a-SiO2 (4.1 Si-CH3/nm²), intact adsorbed HfCp(NMe2)3, adsorbate coverage of 0.69 per nm² / r²SCAN on r²SCAN+rVV10 geometries (remark: one small patch, and a learned potential made the glass) / shift of the vacuum level by the adsorbate (relative to the adsorbate-free surface) 0.10 eV
hydroxylated α-Al2O3(0001), with 15.3 bridging OH per nm², adsorbed product of the step O-H* + RuCp2 → O-Ru(C5H5)* + CpH, coverage 0.73 per nm² / r²SCAN on r²SCAN+rVV10 geometries (remark: the product may have lower forms) / shift of the vacuum level by the adsorbate (relative to the adsorbate-free surface) 0.55 eV
monoclinic HfO2(-111) fluorinated to 18.3 F atoms/nm², intact adsorbed hexafluoroacetylacetone (enol), adsorbate coverage of 0.76 per nm² / r²SCAN on r²SCAN+rVV10 geometries (remark: the surface is metastable, as it has a lower form; a bond of the surface opens) / shift of the vacuum level by the adsorbate (relative to the adsorbate-free surface) -0.58 eV